First-principles data

LAK gives the (11-20) face of Li4PCl (space group R-3m, No. 166) (10.5 Å thin film) an EA of 2.62 eV.
hybrid DFT (HSE06) gives a two-dimensional structure of SnCdO2 (remark: doubtful) an EA of 3.53 eV.
DFT (PBE) predicts that the (11-20) face of Ga2AlPAs2 (space group P3m1, No. 156) (7.9 Å thin film) has an EA of 4.12 eV.
DFT (PBEsol) predicts that the (100) face of In2Ga2AlAs5 (space group Imm2, No. 44) (4.1 Å thin film) has an EA of 3.84 eV.
optB86b-vdW gives the (100) face of orthorhombic Bi2Se3 (11.7 Å thin film) an EA of 4.55 eV.
PBEsol+D3 predicts that a two-dimensional structure of Sb2Se3 (space group Pnma, No. 62) (2 layers thick) has an EA of 4.15 eV. When Sb2Se3 (Pnma) is measured, the electron affinity is 4.15 eV.
PBE+D3(BJ) predicts that a two-dimensional structure of Bi2Te3 (space group R-3m, No. 166) (thickness 1 layer) has an EA of 4.29 eV. Measurements on Bi2Te3 (R-3m) find an electron affinity of 5.2 eV.
PBE0@PBE predicts that the (11-20) surface of CdZn3S2Se2 (space group P3m1) (10.0 Å film) has an EA of 3.46 eV.